DD-r2SCANH with spin-orbit coupling gives Ba2Y2O5 [C2/m] a calculated bandgap energy of 5.39 eV. r2SCAN meta-GGA predicts that RbBa4Zr4N8F [I4/mmm] has a heat of formation of -1.66 eV/atom. r2SCAN+U gives Ni2(PO4)F [P2_1/c] a max. atomic moment of 1.73 Bohr magnetons, a magnetisation μ_0M of 0.00 T and a FM stabilisation energy against the most favourable competing order of -6.5 meV per magnetic atom. r2SCAN meta-GGA gives RaN4 [Pnma] a minimum plasma energy over polarizations of 1.59 eV, an intermediate-to-maximum principal plasma frequency ratio of 0.64, a solar-weighted absorptance of a planar surface of 44 %, a visible light transmittance of a film 10 nm thick of 82 %, a quasi-static Q_LSPR (−ε_1/ε_2) at 532 nm of 1.41 and a 532 nm reflectivity of 52 %. r2SCAN+rVV10 gives ScIn5S9 [P6_3cm] a D_calc of 4.48 g/cm^3, a decomposition energy ΔE_d (compound minus competing phases) of 56 meV/atom and an energy of cohesion of 3.97 eV/atom. DFT (PBEsol) predicts that Li15Al2N2 [P3m1] has a D_calc of 0.90 g/cm^3, a decomposition energy ΔE_d (compound minus competing phases) of 22 meV/atom and an electronic DOS g(E_F) of 0.41 per eV per atom. phonons alone in PBEsol, with the spins held in order, at 300 K gives Ta3Mo4Re2Fe [P4/mmm] a ρ_ph(300 K) of 13.68 uOhm cm and an electron mean free path due to electron-phonon scattering at 300 K of 13.3 nm. r2SCAN meta-GGA predicts that Fe7Co2 [P-3m1] has a max. atomic moment of 2.89 Bohr magnetons, a magnetisation μ_0M of 2.49 T, a magnitude of the spin polarisation P at the Fermi energy of 23 % and a FM stabilisation energy against the most favourable competing order of 150 meV per magnetic atom.